compound & case & theory & remark & result \\
\hline
gaseous Ge(OH)(dmap) & name: (1-dimethylamino-2-propoxo)(hydroxo)germanium & binary-encounter-Bethe (BEB) theory on G0W0 levels//ωB97X-D3(BJ) & not checked against measurements & k_ion (Maxwellian electrons, kBT = 2 eV) 7.1e-16 m³/s; k_ion (Maxwellian electrons, kBT = 3 eV) 5.2e-15 m³/s; k_ion (Maxwellian electrons, kBT = 5 eV) 3.2e-14 m³/s; k_ion (Maxwellian electrons, kBT = 10 eV) 1.6e-13 m³/s \\
inward migration of fluorine at the Co/Si-terminated (110) surface of CoSi2 & weakest-bound atom of a 4.9 atoms/nm² F adlayer (4 per supercell), from its preferred adsorption site to its preferred subsurface site in the top 2.15 Å, others still adsorbed & BEEF-vdW + harmonic transition-state theory on rescaled rev-vdW-DF2 geometries and vibrations & not checked against measurements & decadic logarithm of the 200 °C rate coefficient in s⁻¹ -32.0; decadic logarithm of the 300 °C rate coefficient in s⁻¹ -24.2; decadic logarithm of the 400 °C rate coefficient in s⁻¹ -18.8 \\
phosphosilicate glass (P/Si molar ratio 0.125, simulated as Si32P4O74) & reaction P=O + HCl → P(Cl)-OH of one molecule with one P=O bond, reaction at one representative 1.45 Å bond, the attacked phosphorus lying 1.45, 1.57, 1.57 and 1.58 Å from its four bonded O atoms, the double-bonded oxygen joined to 1 P & r²SCAN on r²SCAN+rVV10 geometries & not checked against measurements; the glass is a bond-switching model & energy of the pre-reaction complex relative to the gas-phase molecule and the bare glass 0.02 eV \\
C on Si's site with added H near the interface of SiO2 on 4H-SiC(11-20) & 0.9 Å into the 4H-SiC from interface 1 & HISS & one site in one model; shallow levels aren't counted & favoured charge state with the Fermi energy at the 4H-SiC VBM 1 e; stable charge state at the CBM of 4H-SiC -1 e \\